First-principles data

With r2SCAN+rVV10, we obtain for the band of the antisymmetric Si-Cl stretch of Cl bonded to Si (one mode per cell) at the reacting site after the step Si-H* + Si(nPr)Cl3 → Si-Si(nPr)Cl2* + HCl on H-passivated Si(100)-2×1 surface made up of H–Si–Si–H dimers (slab model with a cell area of 1.2 nm²) (remark: the product may have lower forms) a harmonic wavenumber of 545 cm-1 and a harmonic wavenumber with D in place of H of 543 cm-1.